DFT results

Compound & Symmetry & Theory & Result \\
\hline
Ba-Ag-In compound Ba$_{2}$Ag$_{5}$In$_{4}$ & Fmmm & DFT-r2SCAN & per-atom electron population of the occupied In(5p) states 2.6; normalized first moment of the occupied In 5p projected density of states about E$_{F}$ -2.48 eV \\
potassium molybdenum hydride K$_{2}$MoH$_{7}$ & C2/c & DFT-r2SCAN & average Bader volume per K atom 19.4 Å3; average Bader volume per Mo atom 12.8 Å3; average Bader volume per H atom 8.3 Å3 \\